| formula | symmetry | case | functional | remark | result | measured |
|---|---|---|---|---|---|---|
| Pd3CoSi4 | Pm, #6 | - | PET-OMat-S (machine-learned potential) | without LO-TO splitting | highest optical phonon frequency at Γ 400 cm^-1 | - |
| Nb2TaK3O9 | Cm, #8 | (100) in-plane biaxial strain of -2% | GGA-PBE | - | calculated Eg 2.02 eV | - |
| Nb4HfC2N3 | R3m, #160 | - | WC | doubtful: it includes the strain energy of another functional's geometry | enthalpy of formation -1.10 eV/atom | - |
| CaF2-type cobalt disilicide | - | - | GGA-PBE | - | density of electronic states g(E) within roughly 0.2 eV on either side of the Fermi level 0.351 states/eV per atom; average electron speed at the Fermi level 7.369 10⁵ m/s; Voigt–Reuss–Hill shear modulus 66.19 GPa; Hill-averaged Young's modulus 176.8 GPa; C11 237.9 GPa; C12 149.6 GPa | Young's modulus = 160 GPa, C11 = 225 GPa (single crystal, 298 K, ultrasonic), C12 = 138 GPa (single crystal, 298 K, ultrasonic) |